Vacancy-mediated migration of potassium in tetragonal MoSi<sub>2</sub> (space group I4/mmm, #139) (substituting for Si, as a complex with a vacant Si site) was studied in PBEsol on r²SCAN geometries (remark: not checked against measurements; activation energies built on it missed their lab check), where its migration energy in the (001) plane equals 1.46 eV, its upper bound on the 3D migration barrier equals 2.32 eV and its highest transition-state energy among the impurity hops, referenced to the ground-state impurity–vacancy complex equals 0.24 eV.

Interstitial indium (In<sub>i</sub>) diffusion in rhombohedral LaAlO<sub>3</sub> (space group R-3c, #167) (path: the lowest for long-range travel within one plane, charge +1) was studied in r²SCAN (remark: depends on the cell's size; not checked against measurements), where its migration energy barrier equals 1.11 eV.

diffusion of the pair of substitutional Ti and a vacancy on Ni sites along the Σ3 (111)[1-10] symmetric tilt grain boundary in CsCl-type NiAl was studied in GGA-PBEsol (remark: not checked against measurements; the defect's lowest form includes an antisite, and might come apart; a path might leave an antisite behind; a lower path may exist), where its migration energy barrier in the [1-10] direction equals 2.40 eV, its migration energy barrier in the [11-2] direction equals 2.40 eV, its lowest-direction migration energy relative to bulk equals -0.33 eV and its migration barrier in the easiest direction minus the bulk's, plus the segregation energy equals -1.46 eV.